Calculations on SrAg<sub>3</sub>Ni<sub>4</sub>O<sub>12</sub> (Im-3, no. 204) with r2SCAN+U yield an interband contribution to ε<sub>2</sub> at 3 eV of 6.2 and an interband contribution to ε<sub>2</sub> at 5 eV of 2.9.

Calculations on Cu<sub>6</sub>AlSi (Pmm2, no. 25) with DFT (r2SCAN) yield an interband contribution to ε<sub>2</sub> at 3 eV of 14 and an interband contribution to ε<sub>2</sub> at 5 eV of 6.8.